DFT results

According to r²SCAN, HfO2 in #14 (baddeleyite cell with a < b < c and β = 100°, tensile strain along [001] under uniaxial-stress conditions) has a separation of the hafnium–oxygen neighbours most extended by the load at 0% applied tensile strain of 2.239 angstrom, a separation of the hafnium–oxygen neighbours most extended by the load at 1% applied tensile strain of 2.253 angstrom, a separation of the hafnium–oxygen neighbours most extended by the load at 2.5% applied tensile strain of 2.275 angstrom, a separation of the hafnium–oxygen neighbours most extended by the load at 5% applied tensile strain of 2.326 angstrom, a separation of the hafnium–oxygen neighbours most extended by the load at 6.2% applied tensile strain of 2.363 angstrom and a separation of the hafnium–oxygen neighbours most extended by the load at 7.2% applied tensile strain of 2.421 angstrom.